## AlAsSeZn (11-20) surface (space group R3m), d_slab = 4.0 Å
TASK results
electron affinity: 2.4 eV